First-principles data

Task: estimate the optB88-vdW result for a neutral S vacancy in Ag2TeS (Pc) (32-atom cell, from the pure elements) (remark: doubtful: it includes the strain energy of another functional's geometry).
Answer: formation energy 0.83 eV

Q: What does vdW-DF2 give for a neutral Rh vacancy in MgMoRh2 (P4/mmm) (32-atom cell, from the pure elements) (remark: doubtful: it includes the strain energy of another functional's geometry)?
A: The formation energy is 1.77 eV.